Calculated properties

We ran DFT (r2SCAN) on MgZr3 (I4/mmm) and found that its Bader volume averaged over Mg sites is 6.7 Å^3 and its Bader volume averaged over Zr sites is 27.7 Å^3.
We ran r2SCAN+rVV10 on C$_4$H$_{10}$Cu$_2$I$_2$N$_2$ (C2/c, no. 15) and found that its size of the Cu NMR quadrupolar coupling C$_Q$ is 27.3 MHz, its highest NQR transition frequency for Cu is 13.7 MHz, its electric field gradient V$_{zz}$ at I is 28.2 ×10²¹ V/m², its η$_Q$(I) is 0.86, its size of the I NMR quadrupolar coupling C$_Q$ is 468 MHz and its highest NQR transition frequency for I is 127 MHz.
We ran DFT (r2SCAN) on ScNiRuIn (F$\bar{4}$3m, no. 216) and found that its L* is 74, its redness (a*) is 2, its b* value is -4 and its chroma in the CIE L*a*b* colour space is 4.
We ran DFT (r2SCAN) on LaRhPdSb$_2$ (P4/nmm, no. 129) and found that its ρ × λ (worst axis) is 38.4 ×10⁻¹⁶ Ω m².
We ran DFT (r2SCAN) on ZnMnN (R3m) and found that its L* is 72, its redness (a*) is 1, its b* value is -1 and its chroma in the CIE L*a*b* colour space is 1.
We ran DFT (r2SCAN) on MnAu$_3$Zn (P2$_1$/m, no. 11) and found that its ω$_p$ is 5.69 eV, its rms Fermi velocity ⟨v_F²⟩^(1/2) is 8.60 ×10⁵ m/s, its interconnect figure of merit ρλ is 13.6 ×10⁻¹⁶ Ω m², its min. plasma freq. is 3.99 eV, its plasma frequency along the direction where it is highest is 6.40 eV and its resistivity–mean free path product along the best axis is 10.8 ×10⁻¹⁶ Ω m².
We ran DFT (r2SCAN) on Sc$_2$ZrN$_2$ (R$\bar{3}$m, no. 166) and found that its Bader volume averaged over Sc sites is 15.7 Å^3, its Bader volume averaged over Zr sites is 11.7 Å^3 and its Bader volume averaged over N sites is 13.8 Å^3.
We ran DFT (r2SCAN) on Pd$_4$Zn$_3$Al (I4/mmm, no. 139) and found that its density is 9.63 g/cc.